Cs2ZnCl2F2 [Pnma, no. 62] | r2SCAN+rVV10 | net magnetic moment: 0.00 μB per atom
KRhO2 [R-3m, no. 166] | r2SCAN meta-GGA | net magnetic moment: 0.00 μB per atom
Cs2TlGaF6 [Fm-3m, no. 225] | HSE06 hybrid DFT | net magnetic moment: 0.00 μB per atom
Y2Co12Ni5 [Cm, no. 8] | DFT (PBEsol) | net magnetic moment: 1.06 μB per atom
Y3HgN [Pm-3m, no. 221] | r2SCAN meta-GGA | net magnetic moment: 0.00 μB per atom
BaSi3P2Se4 [P21, no. 4] | r2SCAN+rVV10 | net magnetic moment: 0.00 μB per atom
LuAlCl6 [C2, no. 5] | r2SCAN+rVV10 | net magnetic moment: 0.00 μB per atom
K2CoH7 [P3m1, no. 156] | DFT (PBE) | net magnetic moment: 0.00 μB per atom
zinc molybdate [P3121, no. 152] | r2SCAN+D4 | net magnetic moment: 0.00 μB per atom
MoN [R3m] | r2SCAN meta-GGA | net magnetic moment: 0.00 μB per atom
Hg2GeF6 [C2/m, no. 12] | PBE0 | net magnetic moment: 0.00 μB per atom
CoBrF [I212121, no. 24] | r2SCAN+U | net magnetic moment: 0.00 μB per atom
zinc chromate [Fd-3m, no. 227] | r2SCAN meta-GGA | net magnetic moment: 0.00 μB per atom
PmZnSbO [P4/nmm, no. 129] | r2SCAN meta-GGA (remark: 4f moments left out) | net magnetic moment: 0.00 μB per atom
Mo2Mn3Al [P63/mmc] | r2SCAN meta-GGA (remark: the magnetic order is undecided) | net magnetic moment: 0.00 μB per atom
VRh4Pt4 [I4/mmm, no. 139] | r2SCAN meta-GGA | net magnetic moment: 0.00 μB per atom
MnSn [P63/mmc, no. 194] | r2SCAN meta-GGA (remark: the magnetic order is undecided) | net magnetic moment: 1.63 μB per atom
LaPrFe2O6 [Pmc21, no. 26] | r2SCAN+U (remark: 4f moments left out) | net magnetic moment: 0.00 μB per atom
ferroelectric lithium niobate | r2SCANh | net magnetic moment: 0.00 μB per atom
K3(CO3)F [R-3c, no. 167] | PBE0 | net magnetic moment: 0.00 μB per atom
Ba2NiTcO6 [P63mc] | r2SCAN meta-GGA | net magnetic moment: 0.30 μB per atom
KHgSb [P63/mmc, no. 194] | r2SCAN+rVV10 | net magnetic moment: 0.00 μB per atom
Mn3Cr4As2Te6 [R-3m, no. 166] | r2SCAN+rVV10 | net magnetic moment: 1.80 μB per atom
LuWB4 [Cmmm] | r2SCAN meta-GGA | net magnetic moment: 0.00 μB per atom
KYGeS4 [P21/m, no. 11] | r2SCAN+rVV10 | net magnetic moment: 0.00 μB per atom
K4PdSn4 [P42/n, no. 86] | DFT (PBE) | net magnetic moment: 0.00 μB per atom
K2HfTe3 [C2/m, no. 12] | DFT (PBE) | net magnetic moment: 0.00 μB per atom
Na2CuAs [P63/mmc, no. 194] | r2SCAN meta-GGA | net magnetic moment: 0.00 μB per atom
RbVNiAs2 [P4/nmm, no. 129] | r2SCAN meta-GGA | net magnetic moment: 0.00 μB per atom
Li2Mn4Au3 [Aem2, no. 39] | r2SCAN meta-GGA | net magnetic moment: 0.00 μB per atom
NiAs-type titanium arsenide | r2SCAN+rVV10 | net magnetic moment: 0.00 μB per atom
InI2 [P-3m1] | r2SCAN+rVV10 | net magnetic moment: 0.00 μB per atom